Computed values

CsAlPH (space group P6_3mc) by r2SCAN shifted to the HSE06 gap → n∞ 2.27, optical permittivity ε_opt 5.13, refractive index at 589 nm 2.41, Δn(λ → ∞) 0.147, birefringence at a wavelength of 589 nm 0.186, V-number 11
Na3Cr3SiS8 (space group R-3m) by r2SCAN shifted to the HSE06 gap → n∞ 2.55, optical permittivity ε_opt 6.51, refractive index at 589 nm 2.81, Δn(λ → ∞) 0.318, birefringence at a wavelength of 589 nm 0.472, direct-transition absorption onset at α = 1 × 10⁴ cm⁻¹ 2.70 eV
DyPoBr (space group Pmmn) by r2SCAN+rVV10 shifted to the HSE06 gap → n∞ 2.55, optical permittivity ε_opt 6.52, refractive index at 589 nm 2.94, Δn(λ → ∞) 0.432, birefringence at a wavelength of 589 nm 0.780, direct-transition absorption onset at α = 1 × 10⁴ cm⁻¹ 2.41 eV
C13H12Br2N2Zn (space group P-1) by r2SCAN+rVV10 shifted to the HSE06 gap → n∞ 1.90, optical permittivity ε_opt 3.60, refractive index at 589 nm 2.07, Δn(λ → ∞) 0.487, birefringence at a wavelength of 589 nm 0.813, direct-transition absorption onset at α = 1 × 10⁴ cm⁻¹ 2.55 eV